Simulation summary

Task: estimate the G0W0@ωB97X-D3(BJ)//ωB97X-D3(BJ) result for gaseous Ge(CH2Ph)Cl3 (name: (benzyl)trichlorogermane).
Answer: vertical ionization energy from occupied level 13 (counted from the HOMO, degenerate levels as one) 17.8 eV, vertical ionization energy from occupied level 14 (counted from the HOMO, degenerate levels as one) 19.5 eV and vertical ionization energy from occupied level 15 (counted from the HOMO, degenerate levels as one) 20.0 eV